Simulation summary

tetragonal Pb$_2$ZrNbO$_6$ (P4mm), +2.4% isotropic strain within the (001) plane / SevenNet-l3i5 (machine-learned potential) / E$_{strain}$ 11.62 meV/atom / avg. in-plane stress (+ = tension) 5.286 GPa
orthorhombic GeSiO$_4$ (Cmmm), ε_[001] = -1.2%, uniaxial / PET-OMAD-S+D3(BJ) (machine-learned potential) / E$_{strain}$ 1.942 meV/atom / uniaxial stress (+ tensile, − compressive) -6.196 GPa
In2AlGaO6 (Cm), -1.6% biaxial strain in the (001) plane / DFT (PBEsol) / E$_{strain}$ 3.346 meV/atom / avg. in-plane stress (+ = tension) -2.614 GPa
orthorhombic CaZn$_2$Cu$_3$ (Cmmm), ε_[100] = +3%, uniaxial / PW91 (remark: doubtful) / E$_{strain}$ 4.092 meV/atom